Calculated properties

Q: What does LAK on r²SCAN geometries give for an In atom (neighbours O at 2.10, 2.14, 2.15, 2.16 and 2.36 Å; nearest metal In at 3.23 Å; 3.93 Å from the defect) at an O vacancy with one H 3.6 Å away (charge 0; as H on metal; the missing O was bonded to 2 In and 2 Zn; the metals nearest to the vacant site are In at 1.9 Å, In at 2.2 Å, Zn at 2.3 Å, Zn at 2.5 Å and In at 3.5 Å) in amorphous oxide with a metal composition of In:Ga:Zn = 1:1:4 (remark: a learned potential made the glass; it may ionize in a larger cell; this form is never the stable one in HSE06)?
A: The net s spin on the atom (in its PAW sphere) is 0.001 electrons, the net p spin on the atom (in its PAW sphere) is 0.000 electrons and the net d spin on the atom (in its PAW sphere) is 0.000 electrons.

Task: estimate the r²SCAN result for an O atom (neighbours Zn at 1.94 Å (which has 4 O), In at 2.05 Å (3 O), In at 2.14 Å (5 O); 4.84 Å from the defect) at an O vacancy holding one H (charge 0; as H on metal; the missing O was bonded to 2 In and 2 Zn; nearest metals Zn at 1.8 Å, Zn at 2.1 Å, In at 2.5 Å, In at 2.8 Å and In at 3.1 Å) in In-Zn-O in the amorphous phase (In:Zn at. ratio 2:1) (remark: a learned potential made the glass; it may ionize in a larger cell; this form is never the stable one in HSE06).
Answer: net s spin on the atom (in its PAW sphere) 0.007 electrons and net p spin on the atom (in its PAW sphere) 0.058 electrons

Q: What does HSE06 on r²SCAN geometries give for an In atom (neighbours O at 2.08, 2.09, 2.15, 2.23, 2.38 and 2.40 Å; nearest metal Ga at 2.96 Å; 6.86 Å from the defect) at an O vacancy holding one H (charge 0; as H on metal; the missing O was bonded to 3 Ga; nearest metals Ga at 2.1 Å, Ga at 2.3 Å, Ga at 2.5 Å, Ga at 3.2 Å and In at 3.4 Å) in In-Ga-O in the amorphous phase (In:Ga at. ratio 1:5) (remark: a learned potential made the glass; this form is never the stable one in HSE06)?
A: The net s spin on the atom (in its PAW sphere) is 0.002 electrons, the net p spin on the atom (in its PAW sphere) is 0.000 electrons and the net d spin on the atom (in its PAW sphere) is 0.000 electrons.

Task: estimate the HSE06 on r²SCAN geometries result for a Ga atom (neighbours O at 1.88, 1.95, 1.97 and 2.05 Å; nearest metal Zn at 2.76 Å; 2.64 Å from the defect) with the most spin in its sphere at an O vacancy holding one H (charge 0; as H on metal; the missing O was bonded to 2 Ga and 1 Zn; nearest metals Zn at 1.6 Å, Ga at 2.0 Å, Ga at 2.6 Å, Ga at 3.2 Å and Zn at 3.2 Å) in Ga-Zn-O in the amorphous phase (Ga:Zn at. ratio 1:2) (remark: a learned potential made the glass; it may ionize in a larger cell; this form is never the stable one in HSE06).
Answer: net s spin on the atom (in its PAW sphere) 0.098 electrons, net p spin on the atom (in its PAW sphere) 0.087 electrons and net d spin on the atom (in its PAW sphere) 0.019 electrons

Q: What does HSE06 on r²SCAN geometries give for a Zn atom (neighbours O at 1.86, 1.94 and 1.98 Å; nearest metal Zn at 2.62 Å; 2.21 Å from the defect) at an O vacancy with one H 2.7 Å away (charge 0; as H on metal; the missing O was bonded to 1 In and 2 Zn; the metals nearest to the vacant site are In at 1.7 Å, Zn at 2.2 Å, Zn at 2.5 Å, Zn at 2.6 Å and Zn at 3.1 Å) in In-Zn-O in the amorphous phase (In:Zn at. ratio 1:5) (remark: a learned potential made the glass; this form is never the stable one in HSE06)?
A: The net s spin on the atom (in its PAW sphere) is 0.003 electrons, the net p spin on the atom (in its PAW sphere) is 0.022 electrons and the net d spin on the atom (in its PAW sphere) is 0.016 electrons.

Task: estimate the HSE06 on r²SCAN geometries result for an In atom (neighbours O at 2.05, 2.12, 2.14, 2.28 and 2.36 Å; H at 1.99 Å; nearest metal Zn at 2.94 Å; 1.99 Å from the defect) at an O vacancy holding one H (charge 0; as H on metal; the missing O was bonded to 3 In and 1 Zn; nearest metals Zn at 1.8 Å, In at 2.2 Å, In at 2.4 Å, In at 2.4 Å and Ga at 3.7 Å) in amorphous-phase InGaZnO4 (remark: a learned potential made the glass; it may ionize in a larger cell; this form is never the stable one in HSE06).
Answer: net s spin on the atom (in its PAW sphere) 0.021 electrons, net p spin on the atom (in its PAW sphere) 0.018 electrons and net d spin on the atom (in its PAW sphere) 0.005 electrons

Q: What does LAK on r²SCAN geometries give for a Zn atom (neighbours O at 1.92, 1.98 and 2.03 Å; nearest metal Ga at 2.62 Å; 2.28 Å from the defect) at an O vacancy holding one H (charge 0; as H on metal; the missing O was bonded to 1 In, 1 Ga and 1 Zn; nearest metals Zn at 2.3 Å, Ga at 2.4 Å, In at 2.6 Å, Ga at 2.9 Å and Zn at 3.1 Å) in amorphous In-Ga-Zn oxide (In:Ga:Zn = 1:4:1) (remark: a learned potential made the glass; this form is never the stable one in HSE06)?
A: The net s spin on the atom (in its PAW sphere) is 0.046 electrons, the net p spin on the atom (in its PAW sphere) is 0.049 electrons and the net d spin on the atom (in its PAW sphere) is 0.010 electrons.

Task: estimate the HSE06 on r²SCAN geometries result for an O atom (neighbours Ga at 1.89 Å (which has 3 O), Ga at 1.98 Å (5 O), Zn at 2.04 Å (4 O), Zn at 2.24 Å (5 O); 3.48 Å from the defect) at an O vacancy holding one H (charge 0; as H on metal; the missing O was bonded to 2 In, 1 Ga and 1 Zn; nearest metals In at 2.0 Å, Zn at 2.2 Å, Ga at 2.4 Å, In at 2.9 Å and Ga at 3.5 Å) in amorphous oxide with a metal composition of In:Ga:Zn = 2:3:1 (remark: a learned potential made the glass; it may ionize in a larger cell; this form is never the stable one in HSE06).
Answer: net s spin on the atom (in its PAW sphere) 0.008 electrons and net p spin on the atom (in its PAW sphere) 0.099 electrons

Q: What does r²SCAN give for an O atom (neighbours Ga at 1.86 Å (which has 4 O), Zn at 2.08 Å (4 O), In at 2.22 Å (4 O), In at 2.31 Å (6 O); 4.06 Å from the defect) at an O vacancy holding one H (charge 0; as H on metal; the missing O was bonded to 1 In and 3 Zn; nearest metals Zn at 1.8 Å, Zn at 2.3 Å, Zn at 2.3 Å, In at 3.1 Å and Zn at 3.6 Å) in amorphous oxide with a metal composition of In:Ga:Zn = 2:1:2 (remark: a learned potential made the glass; this form is never the stable one in HSE06)?
A: The net s spin on the atom (in its PAW sphere) is 0.004 electrons and the net p spin on the atom (in its PAW sphere) is 0.051 electrons.

Task: estimate the r²SCAN result for an In atom (neighbours O at 2.05, 2.15 and 2.30 Å; nearest metal Ga at 3.18 Å; 3.12 Å from the defect) with the most spin in its sphere at an O vacancy holding one H (charge 0; as H on metal; the missing O was bonded to 3 In and 1 Ga; nearest metals Ga at 2.1 Å, In at 2.5 Å, In at 2.7 Å, In at 3.2 Å and In at 3.2 Å) in amorphous In-Ga oxide (In:Ga = 1:1) (remark: a learned potential made the glass; this form is never the stable one in HSE06).
Answer: net s spin on the atom (in its PAW sphere) 0.220 electrons, net p spin on the atom (in its PAW sphere) 0.107 electrons and net d spin on the atom (in its PAW sphere) -0.005 electrons

Q: What does HSE06 on r²SCAN geometries give for an O atom (neighbours Ga at 1.88 Å (which has 4 O), Ga at 1.89 Å (4 O), Ga at 2.09 Å (4 O); 2.35 Å from the defect) at an O vacancy with one H 2.5 Å away (charge 0; as H on metal; the missing O was bonded to 3 Ga; the metals nearest to the vacant site are Ga at 1.8 Å, Ga at 1.8 Å, Ga at 2.5 Å, Ga at 3.1 Å and Ga at 3.4 Å) in amorphous-phase Ga2O3 (remark: a learned potential made the glass; this form is never the stable one in HSE06)?
A: The net s spin on the atom (in its PAW sphere) is 0.009 electrons and the net p spin on the atom (in its PAW sphere) is 0.047 electrons.

Task: estimate the HSE06 on r²SCAN geometries result for an In atom (neighbours O at 2.11, 2.14, 2.20 and 2.53 Å; nearest metal In at 3.30 Å; 2.01 Å from the defect) with the most spin in its sphere at an O vacancy holding one H (charge 0; as H on metal; the missing O was bonded to 2 In and 1 Ga; nearest metals In at 2.0 Å, Ga at 2.2 Å, Ga at 2.9 Å, In at 3.3 Å and In at 3.6 Å) in In-Ga-O in the amorphous phase (In:Ga at. ratio 3:1) (remark: a learned potential made the glass; it may ionize in a larger cell; this form is never the stable one in HSE06).
Answer: net s spin on the atom (in its PAW sphere) 0.240 electrons, net p spin on the atom (in its PAW sphere) 0.064 electrons and net d spin on the atom (in its PAW sphere) -0.001 electrons